Simulation summary

We ran r2SCAN on Sc2Mg7Sn (space group No. 123) and found that its formation energy is -0.14 eV/atom.
We ran r²SCAN+rVV10 on Ra5PS3 (space group No. 10) and found that its formation energy is -1.80 eV/atom.
When YPd5Hg4 (space group No. 65) is calculated with r2SCAN, the formation energy is -0.40 eV/atom.
We ran r²SCAN+rVV10 on AgBe2AlTe4 (space group No. 121) and found that its formation energy is -0.39 eV/atom.
We ran r2SCAN on La2Pd12Au5 (space group R-3m) and found that its formation energy is -0.40 eV/atom.
When Ta3Au2C2 (space group No. 166) is calculated with r2SCAN, the formation energy is -0.50 eV/atom.
We ran r²SCAN+rVV10 on α-ZnP2 (space group P43212) and found that its formation energy is -0.31 eV/atom. Experimentally, ZnP2 (P43212) has a formation enthalpy of -101.7 kJ/mol, or -0.3513 eV/atom (tetragonal, 298 K).
When Zr20Sb12N3Te (space group No. 162) is calculated with r2SCAN, the formation energy is -1.00 eV/atom.
When RbSiTe2 (space group No. 121) is calculated with r2SCAN, the formation energy is -0.61 eV/atom.
We ran r²SCAN+rVV10 on Ta8PdCu (space group R-3m) and found that its formation energy is 0.10 eV/atom.
We ran r²SCAN+rVV10 on Nb2MoO6(SO4)2 (space group No. 2) and found that its formation energy is -2.08 eV/atom.
When Ca2MgSe2F2 (space group No. 166) is calculated with r2SCAN, the formation energy is -2.86 eV/atom.
We ran HSE06+D3 on Pb2UO5 (space group Pbca) and found that its formation energy is -2.15 eV/atom.
We ran r2SCAN on Re6C2N (space group Cmcm) and found that its formation energy is -0.09 eV/atom.
When K8Na3GaAl4F24 (space group No. 221) is calculated with r2SCAN, the formation energy is -3.37 eV/atom.
We ran r2SCAN on CsK3MgI6 (space group No. 167) and found that its formation energy is -1.57 eV/atom.
We ran r²SCAN+rVV10 on Ca4GdCdTh3Br23 (space group Pm) and found that its formation energy is -1.97 eV/atom.
We ran r2SCAN on MgZnSi2O6 (space group No. 146) and found that its formation energy is -2.56 eV/atom.
When InTi7NbSi15O48 (space group No. 1) is calculated with r²SCANh, the formation energy is -3.05 eV/atom.
When Fe2Cr3O12 (space group No. 148) is calculated with r²SCAN+U, the formation energy is -1.63 eV/atom.
When KHf2SbS6 (space group No. 162) is calculated with r2SCAN, the formation energy is -1.44 eV/atom.
We ran HSE06 on LiAg2CeF6 (space group Fm-3m) and found that its formation energy is -2.59 eV/atom.
When W4Ga (space group Cmme) is calculated with r2SCAN, the formation energy is 0.11 eV/atom.
When Fe23RuTeS47 (space group Pm) is calculated with r2SCAN, the formation energy is -0.49 eV/atom.